Computed values

With r²SCAN, we obtain for an In atom (bonded to 5 O; 2.67 Å from the defect) at interstitial H (charge +1; as a hydroxyl; nearest metals Zn at 2.2 Å, In at 2.5 Å, In at 2.6 Å, Ga at 2.6 Å and In at 2.7 Å) in amorphous InGaZnO4 (remark: such values missed their lab check, which had only other elements; a learned potential made the glass) a C_Q (e²qQ/h) of ¹¹⁵In of -248 MHz and a quadrupolar asymmetry of 0.68.

With LAK on r2SCAN geometries, we obtain for an In atom (bonded to 6 O at 2.08 to 2.37 Å) in In2O3 in the amorphous phase (defect-free, quenched sample 1) (remark: such values missed their lab check, which had only other elements; a learned potential made the glass) a C_Q (e²qQ/h) of ¹¹⁵In of -194 MHz.

Calculations on an In atom (bonded to 6 O; 2.84 Å from the defect) at interstitial H (charge -1; as a hydroxyl; nearest metals Ga at 2.4 Å, Zn at 2.6 Å, Zn at 2.6 Å, In at 2.8 Å and Ga at 2.9 Å) in amorphous multicomponent oxide with In, Ga and Zn cations in a mole ratio of 2:2:1 with r²SCAN (remark: such values missed their lab check, which had only other elements; a learned potential made the glass; it may ionize in a larger cell; metals trap two of the electrons, and in HSE06 such forms are almost never as stable as charge +1) yield a C_Q (e²qQ/h) of ¹¹⁵In of -117 MHz and a quadrupolar asymmetry of 0.21.

With HSE06 on r2SCAN geometries, we obtain for an In atom (with a share of the trapped electrons; neighbours O at 2.09, 2.18, 2.23 and 2.49 Å; nearest metal Zn at 3.06 Å; 1.69 Å from the defect) at an O vacancy (charge 0; the missing O was bonded to 3 In and 1 Zn; nearest metals In at 1.7 Å, In at 2.1 Å, Zn at 2.3 Å, In at 2.4 Å and Zn at 3.3 Å) in amorphous multicomponent oxide with In, Ga and Zn cations in a mole ratio of 4:1:1 (remark: such values missed their lab check, which had only other elements; a learned potential made the glass; it may ionize in a larger cell) a C_Q (e²qQ/h) of ¹¹⁵In of 172 MHz and a quadrupolar asymmetry of 0.58.